Calculated properties

[PBEsol] CsAu2Cl2I (space group P2_1/m, monoclinic): m_e* = 0.45 m_0
[r2SCAN] CsPb2F5 (space group I4/mmm, tetragonal): m_e* = 0.43 m_0
[BLYP] LaYO4 (space group Cm, monoclinic) (remark: doubtful): m_e* = 1.61 m_0
[PBEsol] Cs3Ag2AuCl6 (space group C2/m, monoclinic): m_e* = 0.65 m_0
[PBEsol] Rb2MgThSe4 (space group P2/m, monoclinic): m_e* = 0.70 m_0
[r2SCAN] Cd4SSeTe2 (space group Amm2, orthorhombic): m_e* = 0.10 m_0
[PBEsol] KSnP (space group R3m): m_e* = 0.31 m_0
[mBJ] BaZn2MgSi2O8 (space group P-3): m_e* = 0.45 m_0